r2SCAN run on near-interface indium dangling bond (backed by two arsenic atoms and one oxygen atom) in a stack of Al₂O₃ on indium-terminated InAs(001), 0.7 Å into the InAs from interface 2, the lower cation-terminated (001) face of InAs against Al2O3, total charge 0, reaction: In• + H2 → In-H + H (remark: one path at one site in one model; the released atom ends up bonded, not free; only H's modes are counted; not checked against measurements) finished: ΔZPE of the forward barrier for H = -0.190 eV, zero-point energy of the transition state minus that of the reactant state, with deuterium = -0.134 eV, ZPE correction to the reverse activation energy (H) = -0.072 eV, ZPE correction to the reverse activation energy (D) = -0.051 eV, zero-point energy of the products minus that of the reactants, with hydrogen = -0.118 eV, ΔZPE of reaction for D = -0.084 eV